DFT results

With DFT (r2SCAN), we obtain for Fe4Mo (P-1) (remark: doubtful) a longitudinal sound velocity vl (polycrystalline) of 6.072 km s⁻¹, a speed of sound (shear waves, polycrystal) of 3.227 km s⁻¹ and an elastic-constant Debye temperature TD of 464.4 K. Experiment gives undoped CdCu2SiS4 (wurtz-stannite, Pmn21) a band gap of 2.45 eV (300 K, indirect). Calculations on the point defect Co_Si in CdCu2SiS4 (Pmn21) (1 in 4) with HSE03 yield a theoretical widest band gap in the vicinity of the Fermi level of 1.744 eV, a theoretical energy gap between occupied and unoccupied states of 0.000 eV, a cell spin magnetic moment of 1 Bohr magnetons and a maximum spin magnetic moment on a single atom of 2.216 Bohr magnetons. With DFT (r2SCAN), we obtain for the point defect Br_Fe (site 2 of 2) in iron disilicide (Cmce) (1 in 16) a lattice parameter a of 10.06 angstrom, a unit-cell parameter b of 7.770 angstrom, a c lattice constant of 7.825 angstrom, a doped-site bond distance d_avg, averaged over the 8 nearest neighbours of 2.697 angstrom and a relative change in volume per atom of 4.326 %. Calculations on a sheet of PtSn4S10 (C2/m) (2 layers) with rev-vdW-DF2 yield a cleavage energy of 0.3 J/m². Calculations on a neutral Pt vacancy (site 5 of 5) in Pt7Cu5 (Pmm2) (36-atom cell, Cu-rich) with hybrid DFT (HSE06) (remark: doubtful: it includes the strain energy of another functional's geometry) yield an energy of formation of 1.2 eV. Calculations on In2PtSc (Cmcm) with hybrid DFT (HSE06) yield a theoretical bandgap energy of 0.0 eV. With r²SCAN+D3(BJ), we obtain for Ti2NbGe6 (C222) a density of states within about 0.2 eV of the Fermi energy of 0.322 states/eV per atom. With DFT (r2SCAN), we obtain for Ca2TiSiSe2O12 (C2) a V/N of 12 A^3/atom. With DFT (r2SCAN), we obtain for the Zr3S(100) surface (I-4) (10.7 Å film) a density of states within about 0.2 eV of the Fermi energy of 0.967 states/eV per atom. With HSE12s, we obtain for a (110) film of IrTiO4 (about 9 Å thick ({100} on the underlying tetragonal axes), with Se for the outermost O) a theoretical bandgap energy of 0.0 eV. Calculations on the Cu3TiHf(100) surface (P4/nmm) (4.8 Å film) with DFT (r2SCAN) yield a mean nearest-neighbour (NN) spacing of 2.571 angstrom, a separation of the film's two opposite outermost atomic planes of 3.104 angstrom and a smallest interatomic separation of 2.512 angstrom. With DFT (PBEsol), we obtain for the neutral point defect V_Ru (next to 12 Ru) in CoRu3 (P-6m2) (36-atom cell) (remark: doubtful) a cell spin magnetic moment of 10.95 Bohr magnetons. Calculations on the neutral point defect V_Ga (next to 4 N) in Ga2InN2As (P3m1) (48-atom cell, from the pure elements) with DFT (r2SCAN) (remark: doubtful) yield an energy of formation of 3.6 eV. With DFT (PBEsol), we obtain for PdNi3Rh8Ti4 (I4/mmm) a formation energy of -0.6 eV per atom. Calculations on a sheet of AlB7N4P4 (Cm) (1 layer) with HSE06+D3(BJ) (remark: doubtful: it includes the strain energy of another functional's geometry) yield a formation energy of -0.3 eV per atom. Calculations on the In2RhLa(001) surface (Cmcm) (15.8 Å film) with HISS yield a theoretical bandgap energy of 0.0 eV.